Computed values

## B27 TiSi (001) surface, 7.5 Å thick
GGA-PBE results
average nearest-neighbor distance: 2.464 angstrom
slab thickness between the outermost nuclei: 6.641 angstrom
minimum nearest-neighbour distance: 2.375 angstrom

## ordered Mg₀.₅Zn₀.₅Se (101̄0) surface [P6₃mc], 7.1 Å thick
GGA-PBEsol results
average nearest-neighbor distance: 2.411 angstrom
slab thickness between the outermost nuclei: 6.477 angstrom
minimum nearest-neighbour distance: 2.370 angstrom

## wurtzite CdS (101̄0) surface, 10.9 Å thick
GGA-PBE results
average nearest-neighbor distance: 2.509 angstrom
slab thickness between the outermost nuclei: 8.920 angstrom
minimum nearest-neighbour distance: 2.438 angstrom

## intermetallic Al₂MnCu (110) surface [P4/mmm], 6.0 Å thick
GGA-PBE results
average nearest-neighbor distance: 2.577 angstrom
slab thickness between the outermost nuclei: 4.138 angstrom
minimum nearest-neighbour distance: 2.563 angstrom

## rock-salt BaS [Fm-3m], (110) surface, 8.9 Å film
LDA results
average nearest-neighbor distance: 2.995 angstrom
slab thickness between the outermost nuclei: 6.468 angstrom
minimum nearest-neighbour distance: 2.990 angstrom

## TaSeS [R3m], nanosheet, 2 layers thick
PBE+D3(BJ) results
average nearest-neighbor distance: 2.510 angstrom
vertical distance between the top and bottom atoms: 9.202 angstrom
mean interlayer distance: 5.907 angstrom

## intermetallic Hf₂CoAuSn₂ (112̄0) surface [R3m], 8.8 Å thick
GGA-PBEsol results
average nearest-neighbor distance: 2.560 angstrom
slab thickness between the outermost nuclei: 7.189 angstrom
minimum nearest-neighbour distance: 2.441 angstrom

## HfTaS₂Te₂ [P2/m], nanosheet, 2 layers thick
r2SCAN+D3(BJ) results
average nearest-neighbor distance: 2.592 angstrom
vertical distance between the top and bottom atoms: 10.31 angstrom
mean interlayer distance: 6.525 angstrom

## HfMoCN [P3m1], (11-20) surface, 7.5 Å film
GGA-PBE results
average nearest-neighbor distance: 2.110 angstrom
slab thickness between the outermost nuclei: 6.119 angstrom
minimum nearest-neighbour distance: 1.989 angstrom

## FeNiB₂ (iron nickel boride) [Pmn2₁], (010) face, 20.8 Å thick
GGA-PBE results
remark: doubtful
average nearest-neighbor distance: 1.956 angstrom
slab thickness between the outermost nuclei: 19.63 angstrom
minimum nearest-neighbour distance: 1.800 angstrom

## In₂GaAs₃ (indium gallium arsenide) [Imm2], (100) face, 6.3 Å thick
GGA-PBEsol results
average nearest-neighbor distance: 2.523 angstrom
slab thickness between the outermost nuclei: 4.763 angstrom
minimum nearest-neighbour distance: 2.438 angstrom

## VCo₂NiSi₂ (vanadium cobalt nickel silicide) [P2₁/m], (010) face, 3.5 Å thick
GGA-PBEsol results
average nearest-neighbor distance: 2.217 angstrom
slab thickness between the outermost nuclei: 2.029 angstrom
minimum nearest-neighbour distance: 2.089 angstrom

## L10 NiZn [P4/mmm], (110) surface, 9.6 Å film
GGA-PBE results
average nearest-neighbor distance: 2.489 angstrom
slab thickness between the outermost nuclei: 7.888 angstrom
minimum nearest-neighbour distance: 2.440 angstrom

## La₂YLuO₆ (lanthanum yttrium lutetium oxide) [P3m1], (112̄0) face, 5.6 Å thick
GGA-PBEsol results
average nearest-neighbor distance: 2.179 angstrom
slab thickness between the outermost nuclei: 4.517 angstrom
minimum nearest-neighbour distance: 1.993 angstrom

## alpha-CdSO₄ (100) surface [Pmn2₁], 9.9 Å thick
GGA-PBE results
average nearest-neighbor distance: 1.620 angstrom
slab thickness between the outermost nuclei: 8.954 angstrom
minimum nearest-neighbour distance: 1.480 angstrom

## 1T-CrTe₂, nanosheet, 3 layers thick
rev-vdW-DF2 results
average nearest-neighbor distance: 2.684 angstrom
vertical distance between the top and bottom atoms: 15.45 angstrom
mean interlayer distance: 6.129 angstrom

## MoReSe₄ (molybdenum rhenium selenide) [Cm], nanosheet, 3 layers thick
PBE+D3(BJ) results
average nearest-neighbor distance: 2.511 angstrom
vertical distance between the top and bottom atoms: 16.38 angstrom
mean interlayer distance: 6.402 angstrom

## ordered RuGe₀.₅Si₀.₅ (001) surface [P2₁], 9.5 Å thick
GGA-PBEsol results
average nearest-neighbor distance: 2.398 angstrom
slab thickness between the outermost nuclei: 8.603 angstrom
minimum nearest-neighbour distance: 2.323 angstrom

## Ta₂BP, film, in (112̄0) orientation,, ~8 Å thick, indexed on the ordered crystal's axes, outermost B replaced by Al
GGA-PBEsol results
average nearest-neighbor distance: 2.316 angstrom
vertical distance between the top and bottom atoms: 8.117 angstrom
substituent–host nearest-neighbor distance in the film: 2.702 angstrom

## PtCoO₂ (platinum cobalt oxide) [R3̄m], (112̄0) face, 7.1 Å thick
GGA-PBE results
average nearest-neighbor distance: 1.909 angstrom
slab thickness between the outermost nuclei: 5.673 angstrom
minimum nearest-neighbour distance: 1.862 angstrom

## WMo2S6 [Cm], sheet, 1 layer
PBE+D3(BJ) results
average nearest-neighbor distance: 2.403 angstrom
vertical distance between the top and bottom atoms: 3.145 angstrom
a: 3.155 angstrom
length of lattice vector b: 16.39 angstrom

## ordered Hf₀.₅Zr₀.₅N (001) surface [I4₁/amd], 9.1 Å thick
GGA-PBE results
average nearest-neighbor distance: 2.211 angstrom
slab thickness between the outermost nuclei: 7.017 angstrom
minimum nearest-neighbour distance: 2.114 angstrom

## MnCoSb₄ (manganese cobalt antimonide) [P2/m], (110) face, 8.6 Å thick
GGA-PBEsol results
average nearest-neighbor distance: 2.473 angstrom
slab thickness between the outermost nuclei: 6.696 angstrom
minimum nearest-neighbour distance: 2.418 angstrom

## chalcopyrite MgSnP₂ (110) surface, 6.3 Å thick
GGA-PBE results
average nearest-neighbor distance: 2.498 angstrom
slab thickness between the outermost nuclei: 4.746 angstrom
minimum nearest-neighbour distance: 2.412 angstrom

## HfZrCN [P3m1], (11-20) surface, 6.4 Å film
GGA-PBEsol results
average nearest-neighbor distance: 2.134 angstrom
slab thickness between the outermost nuclei: 4.776 angstrom
minimum nearest-neighbour distance: 2.075 angstrom

## CdBiS₂Cl (001) surface [Pnma], 12.5 Å thick
GGA-PBEsol results
average nearest-neighbor distance: 2.559 angstrom
slab thickness between the outermost nuclei: 10.97 angstrom
minimum nearest-neighbour distance: 2.457 angstrom

## SnPtTe₄ (tin platinum telluride) [C2/m], (100) face, 10.9 Å thick
GGA-PBEsol results
average nearest-neighbor distance: 2.745 angstrom
slab thickness between the outermost nuclei: 8.605 angstrom
minimum nearest-neighbour distance: 2.689 angstrom

## orthorhombic PtSi [Pnma], (001) surface, 12.0 Å film
GGA-PBE results
average nearest-neighbor distance: 2.427 angstrom
slab thickness between the outermost nuclei: 11.02 angstrom
minimum nearest-neighbour distance: 2.389 angstrom

## MoN (molybdenum nitride) [P6₃/mmc], (112̄0) face, 4.2 Å thick
LDA results
average nearest-neighbor distance: 2.047 angstrom
slab thickness between the outermost nuclei: 2.675 angstrom
minimum nearest-neighbour distance: 2.020 angstrom

## B2 CoFe [Pm-3m], (110) surface, 8.0 Å film
GGA-PBE results
average nearest-neighbor distance: 2.425 angstrom
slab thickness between the outermost nuclei: 6.101 angstrom
minimum nearest-neighbour distance: 2.378 angstrom

## ZnTe, (110) film, about 9 Å thick, with O for the outermost Te
GGA-PBE results
average nearest-neighbor distance: 2.184 angstrom
vertical distance between the top and bottom atoms: 4.828 angstrom
substituent–host nearest-neighbor distance in the film: 1.911 angstrom

## ordered Sc₀.₇₅Al₀.₂₅N (010) surface [C2/m], 4.6 Å thick
GGA-PBEsol results
average nearest-neighbor distance: 2.014 angstrom
slab thickness between the outermost nuclei: 3.078 angstrom
minimum nearest-neighbour distance: 1.855 angstrom